DFT results

Calculations on the point defect Si$_{\mathrm{Al}}$ in wurtzite aluminum nitride (P6$_3$mc) (charge 0, spin 1/2, about Cs symmetry, nucleus: N with 4 Al at 1.87 to 1.88 Å, 3.52 Å from the atom with the most spin) with HSE06 hybrid DFT (remark: this charge is never the stable one) yield a ¹⁴N A-tensor eigenvalue of smallest magnitude of 23.5 MHz, an intermediate-magnitude principal value of the ¹⁴N hyperfine tensor of 23.6 MHz, a ¹⁴N HFC tensor principal value of greatest magnitude of 27.3 MHz and a core spin-polarisation contribution to the ¹⁴N Fermi contact term of -0.63 MHz.